Mg₇CuO₈ [R3̄m], at 10 gigapascals / DFT (PBEsol) / density of states within about 0.4 eV of the Fermi level 0.165 states/eV per atom / spin polarisation near the Fermi level -93.39 % / largest spin moment on one atom 0.615 μB